Relaxed structures from a DFT study of a free-standing (010) film of 6 cation layers cut from polar orthorhombic (Pca21) ZrO2; polar axis c, at +3% biaxial strain, bare

They can include metastable forms, forms that only their symmetry keeps from distorting, and reference structures, such as a clean host or a free molecule. Many lattices were held, and may come from another functional. Learned potentials proposed many of the starting structures, and made any amorphous part.

A film (24 O and 12 Zr atoms), relaxed in r2SCAN+rVV10:
36
Lattice="5.2372 0 0 0 5.4313 0 0 0 29.2" pbc="T T F"
O 3.245 2.46 7.015
O 0.626 5.176 7.015
Zr 1.999 1.15 7.801
Zr 4.618 3.866 7.801
O 0.49 2.303 8.55
O 3.108 5.019 8.55
O 2.636 1.743 9.767
O 0.017 4.458 9.767
Zr 3.732 0.208 10.545
Zr 1.113 2.924 10.545
O 0.003 1.403 11.346
O 2.621 4.118 11.346
O 2.94 0.98 12.436
O 0.321 3.695 12.436
Zr 4.46 2.168 13.247
Zr 1.841 4.884 13.247
O 0.321 0.643 14.066
O 2.94 3.359 14.066
O 2.608 0.237 15.132
O 5.226 2.953 15.132
Zr 1.14 1.394 15.953
Zr 3.759 4.11 15.953
O 4.915 0.232 16.77
O 2.296 2.948 16.77
O 1.961 0.639 17.852
O 4.58 3.355 17.852
Zr 3.072 2.156 18.657
Zr 0.453 4.872 18.657
O 4.592 0.972 19.437
O 1.973 3.688 19.437
O 2.437 1.523 20.647
O 5.056 4.239 20.647
Zr 3.943 0.367 21.398
Zr 1.325 3.082 21.398
O 5.189 1.677 22.185
O 2.57 4.393 22.185
